compound  case  functional  remark  result
(101) surface of α-cristobalite SiO2 with 4.9 Q³ silanols/nm²  gain peak (mostly the N-C stretch of CH2 bonded to C and N) in the infrared difference spectrum (after less before, reacting groups only, field normal to the surface, 20 cm-1 line width) of the step O-H* + Hf(NEtMe)4 → O-Hf(NEtMe)3* + HNEtMe, cell area 1.6 nm²  r²SCAN+rVV10  such values missed their lab check in r2SCAN+rVV10; the product may have lower forms  harmonic wavenumber 1172 cm^-1
2×1 Si(001) surface (clean except at the reaction site)  band of the bend of SiH bonded to three Si (2 modes per cell) at the reacting site before the step H* + H* → H2(g) (at neighbouring atoms of two dimers in one row (Si-H and Ge-H)), cell area 2.4 nm²  PBEsol  -  mean harmonic wavenumber weighted by IR intensity 581 cm^-1
β-Si3N4  C substitutional on N paired with a C substitutional on Si (C(N)–C(Si)), charge 0, Cs symmetry, local vibrational mode: the 2nd highest of 3, mainly a stretch of N-C, in a phonon gap  RPBE at r²SCAN's lattice  its lab check passed, but had no case like this; may lie within the host's longitudinal optical band  harmonic wavenumber 775 cm^-1
OH-terminated α-Al2O3(0001) with 15.3 bridging OH nm⁻²  band of the bend of OH bonded to two Al (the 3rd highest in wavenumber of 4 such; 2 modes per cell) at the reacting site before the step O-H* + O-MoF5* → (O)2MoF4* + HF (earlier: MoF6 binds at O-H and loses F as HF), cell area 1.4 nm²  rev-vdW-DF2  such values missed their lab check in r2SCAN+rVV10; less sure, as it couples to atoms that were held  mean harmonic wavenumber weighted by IR intensity 776 cm^-1